Within N12, the (1 1 0) surface of manganese gallate (MnGa₂O₄) [C2/m, monoclinic] (8.6 Å thick) (remark: not the ground state) is found to have an IP of 4.16 eV.
Within r²SCAN+D3(BJ), Sb on the S site (2-fold site) in a sheet of tin sesquisulfide (Sn₂S₃) (sublattice concentration 1/18) is found to have a calculated widest DOS gap near the Fermi level E_F of 0.437 eV and a calculated energy gap between occupied and unoccupied states of 0.000 eV.
Within DFT-LDA, the (001) surface of rock-salt ScAs [Fm-3m] (16.2 Å film) is found to have a mean density of states in a window of roughly ±0.2 eV centred on E_F of 0.127 states/eV per atom.
Within HSE, a neutral Ta vacancy (13-fold site) in a sheet of Ta₂Se (simulation box of 54 atoms) is found to have a mean density of states in a window of roughly ±0.4 eV centred on E_F of 0.421 states/eV per atom.